Simulation summary

[AM05] hexagonal iron cyanamide in P-6m2, #187: net spin moment = 0.0 μ_B/atom
[PBEsol] Fe2Co3Ga in P-3m1, +3% biaxial strain in the (0001) plane, other dimensions held: net spin moment = 1.6 μ_B/atom